DFT results

| compound | symmetry | method | result |
|---|---|---|---|
| LaCo4Ga8 | I4/mmm | DFT-r2SCAN | states at the Fermi level per eV per atom of its element (La 5d) 0.58; states at the Fermi level per eV per atom of its element (La 4f) 0.097; states at the Fermi level per eV per atom of its element (Co 3d) 0.96; states at the Fermi level per eV per atom of its element (Ga 4s) 0.050; states at the Fermi level per eV per atom of its element (Ga 4p) 0.19 |
| Ta3W6Mo | P2_1/m | DFT-r2SCAN | states at the Fermi level per eV per atom of its element (Ta 5d) 0.27; states at the Fermi level per eV per atom of its element (W 5d) 0.32; states at the Fermi level per eV per atom of its element (Mo 4d) 0.24 |
| Sr2Ga3Al | P-6m2 | DFT-r2SCAN | states at the Fermi level per eV per atom of its element (Sr 4d) 0.42; states at the Fermi level per eV per atom of its element (Ga 4s) 0.005; states at the Fermi level per eV per atom of its element (Ga 4p) 0.37; states at the Fermi level per eV per atom of its element (Al 3p) 0.45 |
| Nb5Pt3O | P6_3/mcm | DFT-r2SCAN | states at the Fermi level per eV per atom of its element (Nb 4d) 1.00; states at the Fermi level per eV per atom of its element (Pt 5d) 0.36; states at the Fermi level per eV per atom of its element (O 2p) 0.093 |
| VAs (vanadium arsenide) | I4_1md | DFT-r2SCAN | states at the Fermi level per eV per atom of its element (V 3d) 0.36; states at the Fermi level per eV per atom of its element (As 4s) 0.001; states at the Fermi level per eV per atom of its element (As 4p) 0.026 |
| BaSrCu2As2 | P-3m1 | DFT-r2SCAN | states at the Fermi level per eV per atom of its element (Ba 5d) 0.19; states at the Fermi level per eV per atom of its element (Sr 4d) 0.040; states at the Fermi level per eV per atom of its element (Cu 3d) 0.013; states at the Fermi level per eV per atom of its element (As 4s) 0.00; states at the Fermi level per eV per atom of its element (As 4p) 0.031 |
| La8RhIn3 | P63mc | DFT-r2SCAN | states at the Fermi level per eV per atom of its element (La 5d) 0.42; states at the Fermi level per eV per atom of its element (La 4f) 0.058; states at the Fermi level per eV per atom of its element (Rh 4d) 0.17; states at the Fermi level per eV per atom of its element (In 5s) 0.011; states at the Fermi level per eV per atom of its element (In 5p) 0.20 |
| Zr6Zn5Al | Immm | DFT-r2SCAN | states at the Fermi level per eV per atom of its element (Zr 4d) 0.89; states at the Fermi level per eV per atom of its element (Zn 3d) 0.012; states at the Fermi level per eV per atom of its element (Al 3p) 0.20 |